[transition-state theory on PBEsol with r2SCAN+rVV10's prefactor] a single Ta adatom at an A step (with a square microfacet) of Os(0001) (remark: the same calculation in r2SCAN+rVV10 missed its lab check on barriers): terrace hopping rate per path at 25 °C = 210 s⁻¹, terrace hopping rate per path at 100 °C = 22000 s⁻¹, terrace hopping rate per path at 250 °C = 4.4e+06 s⁻¹, terrace hopping rate per path at 400 °C = 8.2e+07 s⁻¹